{"compound": "rhombohedral NaNO₃(10-14) on a rhombohedral CaCO₃(10-14) substrate", "method": "r2SCAN+rVV10", "work of separation (WoS) [J/m²]": 0.836, "closest atomic contact across the interface [angstrom]": 2.30, "interface dipole Δ [eV]": -0.272}
{"compound": "orthorhombic BeSiN₂(010) on a trigonal GeO₂(10-11) substrate", "method": "r2SCAN+rVV10", "work of separation (WoS) [J/m²]": 2.28, "closest atomic contact across the interface [angstrom]": 1.61, "interface dipole Δ [eV]": -0.758}
{"compound": "tetragonal Ta₂Se(001) on a tetragonal CuGaTe₂(110) substrate", "method": "r2SCAN+rVV10", "remark": "this method failed a lab check: work of separation", "work of separation (WoS) [J/m²]": 0.264}
{"compound": "Fm-3m HoAs(100) on Pbcn Mo2C(111)", "method": "r2SCAN+rVV10", "work of separation (WoS) [J/m²]": 2.38, "closest atomic contact across the interface [angstrom]": 2.40, "Φ(film) − Φ(substrate) [eV]": -0.119}
{"compound": "tetragonal Ti₅Se₄(110) on a tetragonal Li₂CN₂(100) substrate", "method": "r2SCAN+rVV10", "remark": "this method failed a lab check: work of separation", "work of separation (WoS) [J/m²]": 0.538}
{"compound": "cubic MgS(100) on a hexagonal ZnO(10-10) substrate", "method": "r2SCAN+rVV10", "work of separation (WoS) [J/m²]": 0.965, "closest atomic contact across the interface [angstrom]": 2.07, "interface dipole Δ [eV]": -0.482}
{"compound": "orthorhombic perovskite NdScO₃(001) on a tetragonal AlGaAs₂(112) [zincblende (110)] substrate, lattice match 4", "method": "r2SCAN+rVV10", "work of separation (WoS) [J/m²]": 1.72, "closest atomic contact across the interface [angstrom]": 1.77, "interface dipole Δ [eV]": -1.84}
{"compound": "P6/mmm LaGa2(0001) on P63/mmc Mg(0001), fit 2", "method": "r2SCAN+rVV10", "work of separation (WoS) [J/m²]": 1.73, "closest atomic contact across the interface [angstrom]": 2.75, "Φ(film) − Φ(substrate) [eV]": 0.490}